Computed values

Crystal	Space group	Case	Functional	Remark	Result
Pd2Pt2Sn	C2/m	-	r2SCAN meta-GGA	-	principal EFG component Vzz at the Pt site 7.78 ×10²¹ V/m²; platinum electric field gradient (EFG) asymmetry parameter 0.93
Na2OsCdH6	P-3m1	-	r2SCAN meta-GGA	-	Os quadrupolar coupling constant CQ (absolute value) 414 MHz; frequency of the uppermost Os NQR line 207 MHz
h-BN	P63/mmc	C on N's site next to a vacancy of N	HSE06 hybrid DFT	C_N–v_N(-1) is lower with its parts further apart	binding energy Eb (positive if bound) for (C_N-Va_N)^{-} formed from C_N^{-} + Va_N^{0} 0.53 eV
Ni2PtSb	P4/mmm	-	r2SCAN meta-GGA	-	antimony electric field gradient (EFG) asymmetry parameter 0.28
HfMnRh2	P4/mmm	-	r2SCAN+SOC	-	μ_orb of Hf (spins ∥ c) -0.013 μ_B; μ_orb of Mn (spins ∥ c) 0.009 μ_B; μ_orb of Rh (spins ∥ c) 0.026 μ_B; orbital moment μL of Mn for spins parallel to the a axis 0.013 μ_B; orbital moment μL of Rh for spins parallel to the a axis 0.031 μ_B
Hf3IrCu2	P-3m1	-	r2SCAN meta-GGA	-	principal EFG component Vzz at the Ir site 5.78 ×10²¹ V/m²; iridium electric field gradient (EFG) asymmetry parameter 0.00; Ir quadrupolar coupling constant CQ (absolute value) 114 MHz; frequency of the uppermost Ir NQR line 57.0 MHz
FePd4Pt3	Pmmn	-	r2SCAN meta-GGA	-	iron electric field gradient (EFG) asymmetry parameter 0.06
Sc3NiIr2Sn3	P-62m	-	r2SCAN meta-GGA	-	principal EFG component Vzz at the Ir site 34.5 ×10²¹ V/m²; iridium electric field gradient (EFG) asymmetry parameter 0.00; Ir quadrupolar coupling constant CQ (absolute value) 680 MHz; frequency of the uppermost Ir NQR line 340 MHz
MgPdPt2O6	Cmmm	iron-on-magnesium substitution, in equilibrium with the phases into which the crystal would decompose	r2SCAN with HSE06 band edges	-	formation energy in the +1 charge state with the Fermi level at the valence band maximum 0.17 eV
CsZr2(AsO4)3	R-3c	at 300 K	r2SCAN meta-GGA	-	percentage share of four-phonon interactions in the scattering of heat-conducting phonons 10; percent of lattice heat conduction due to interband phonon tunneling 36
marcasite FeTe2	Pnnm	electrons	HSE06+SOC	-	S at carrier concentration 1e+18 cm⁻³ and T = 600 K -765 μV K⁻¹; S at carrier concentration 1e+19 cm⁻³ and T = 600 K -568 μV K⁻¹; S at carrier concentration 1e+20 cm⁻³ and T = 600 K -374 μV K⁻¹; S at carrier concentration 1e+21 cm⁻³ and T = 600 K -204 μV K⁻¹
SrPdPtSn2	P4/nmm	-	r2SCAN meta-GGA	-	principal EFG component Vzz at the Pt site 6.15 ×10²¹ V/m²; platinum electric field gradient (EFG) asymmetry parameter 0.00
Ca2AgAu2	Immm	recoil-free γ-ray resonance absorption by gold-197	r2SCAN meta-GGA	-	ΔEQ(Au) 3.03 mm/s; principal EFG component Vzz at the Au site 27.6 ×10²¹ V/m²; gold electric field gradient (EFG) asymmetry parameter 0.46
MgZn4Se5	P3m1	-	r2SCAN+SOC	-	undoped Seebeck coefficient at 900 K in the density-of-states scattering model -1055 μV K⁻¹
SrGa2O4	P2_1/c	nitrogen-on-oxygen substitution, site 4e at 0.45 0.14 0.47, in the growth that favours it most	r2SCAN with HSE06 band edges	-	formation energy in the +1 charge state with the Fermi level at the valence band maximum 0.31 eV
La2IrAu	P2_1/m	recoil-free γ-ray resonance absorption by gold-197	r2SCAN meta-GGA	-	ΔEQ(Au) 2.78 mm/s; principal EFG component Vzz at the Au site 23.8 ×10²¹ V/m²; gold electric field gradient (EFG) asymmetry parameter 0.79